Computed values

Formula, System, Theory, Remark, Quadrupole interaction constant C_Q of the ⁷¹Ga nucleus [MHz]
amorphous InGaZnO4 with a low mass density of 5.24 g cm⁻³, "Ga atom (bonded to 5 O; 2.70 Å from the defect) at interstitial H (charge -1; as H on metal; nearest metals Zn at 1.6 Å, Zn at 1.7 Å, Ga at 2.7 Å, Zn at 3.1 Å and In at 3.1 Å)", LAK on r2SCAN geometries, such values missed their lab check; a learned potential made the glass; usually not the lowest form at this charge, 7.0